Calculated properties

Q: What does PBEsol give for the band of the rock of CH3 bonded to Si (the highest in wavenumber of 3 such; 3 modes per cell) at the reacting site after the step O-H* + SiMe3(NMe2) → O-SiMe3* + HNMe2 on hydroxylated α-quartz SiO₂(0001) with 9.7 geminal Si–OH per nm² (1.4 nm² per periodic cell) (remark: not checked against measurements; the product may have lower forms)?
A: The IR intensity per cell with the field normal to the surface is 130 km/mol.